First-principles data

crystal & space group & case & functional & remark & result \\
\hline
B1 lutetium monoselenide & - & - & PBEsol with the coupling to phonons & - & Sommerfeld coefficient 4.37 mJ/(mol K²) \\
NbGaSr$_2$O$_6$ & #12 & - & DFT (r2SCAN) & - & high-frequency dielectric constant ε$_∞$ (r2SCAN) 4.39 \\
NaFeAs & P4/nmm & - & r2SCAN, averaged at 300 K & - & average hole effective mass 0.90 m_0 \\
Co$_2$Ca$_3$O$_6$ & #12 & - & DFT (r2SCAN) & - & formation energy from the elements -2.27 eV per atom \\
perovskite TiHoO$_3$ & - & compare: elements & DFT-PBEsol & 4f levels left out & volume V from the PBE functional revised for solids (PBEsol) 11.15 Å3/atom; PBEsol formation energy -3.329 eV per atom \\
Ir$_2$Lu$_5$ & #15 & - & r2SCAN+rVV10 & - & majority-minus-minority spin polarisation of the current 0.0 %; root-mean-square Fermi speed ⟨v_F²⟩^(1/2) 1.96 10⁵ m/s; min. plasma freq. over all directions 1.45 eV; ρλ 32.8 10⁻¹⁶ Ω m²; best-axis resistivity scaling figure of merit ρ$_0$ × λ 28.6 10⁻¹⁶ Ω m²; ρ × λ (worst-case axis) 46.2 10⁻¹⁶ Ω m² \\
WTaSe$_2$S$_2$ & #187 & - & DFT (r2SCAN) & - & mass density 7.71 g/cm^3; cohesive energy E$_c$ 5.39 eV per atom; electronic DOS g(E$_F$) 0.448 per eV per atom \\
IrNaSeS & #156 & - & hybrid DFT (HSE06) & - & theoretical E$_g$^dir 2.15 eV \\